Calculations on a Ge atom (bonded to 1 Si at 2.40 Å and 2 Ge at 2.45 to 2.60 Å; 2.1 Å from the defect's centre; 4.9 Å into the Si0.5Ge0.5 from the interface) at a Ge vacancy (charge 0; 3.5 Å into the Si0.5Ge0.5 from the interface) in a stack of heteroepitaxial Si0.5Ge0.5 on Si(001) constrained to the substrate's in-plane lattice constant with HSE06 ΔSCF (remark: atoms' shifts narrowly missed their lab check; one small model of the interface) yield a Ge 2p binding energy shift referenced to the average in the interior of defect-free Si0.5Ge0.5 of -0.08 eV. With HSE06 ΔSCF on r2SCAN geometries, we obtain for a vacancy–H defect pair (V_Ge–H_i) in α-quartz germanium oxide in P3121, #152 (charge -3, atom: Ge with 5 O at 1.78 to 1.92 Å and 1 Ge at 2.69 Å, 1.9 Å from the defect) (remark: such values missed their lab check; an unsure alignment) a Ge 2p binding energy shift with respect to the pristine bulk of -2.06 eV.